Computed values

Calculations on ordered AlP₀.₇₅As₀.₂₅ (Amm2) with r2SCAN+rVV10 yield an electron effective mass m* of 0.30 m₀.

Calculations on cubic AgRb₂SbCl₆ (-2.4% (111) biaxial strain) with r2SCAN yield an electron effective mass m* of 0.36 m₀.

With optB88-vdW, we obtain for aphthitalite (K₁.₅Na₀.₅SO₄) (-1.2% (101̄0) biaxial strain) an electron effective mass m* of 0.51 m₀.

Calculations on Ba₃SiSe (P3m1) with r2SCAN (remark: doubtful) yield an electron effective mass m* of 0.56 m₀.

Calculations on ordered Ga₀.₅Al₀.₅N (Cm) (+2% (001) biaxial strain) with PBE yield an electron effective mass m* of 0.22 m₀.

Calculations on a nanosheet of BiSnSbTe₄ (+1% in-plane uniaxial strain perpendicular to the shortest lattice vector) with LAK yield an electron effective mass m* of 0.13 m₀.

Calculations on ordered Hf₀.₅Ti₀.₅Sn₀.₅Si₀.₅O₄ (Pmmm) with PBEsol yield an electron effective mass m* of 0.81 m₀.

With PBE, we obtain for TiSnPb₂O₆ (P4/mmm) an electron effective mass m* of 0.30 m₀.

Calculations on Ga₂Sc₈YLaN₁₂ (C2/m) with r2SCAN yield an electron effective mass m* of 0.30 m₀.

Calculations on c-boron monoarsenide (shear strain of +3.38% between the [110] and [001] directions) with GFN1-xTB (tight binding) (remark: doubtful) yield an electron effective mass m* of 0.35 m₀.

With PBE+D3(BJ), we obtain for Cs2CdPbBr6 (Fm-3m) (+2% biaxial strain in the (001) plane) an electron effective mass m* of 0.27 m₀.

With PBEsol, we obtain for GaIn₂ScO₆ (R3) an electron effective mass m* of 0.28 m₀.